HSE06 gives a (0001) film of TaAlSi (about 11 Å thick) an E<sub>vac</sub> − E<sub>F</sub> of 4.00 eV.

r2SCAN predicts that Na replacing Ge in Ge1 S2 (#122) (1 in 10) has an energy of substitution of 1.65 eV.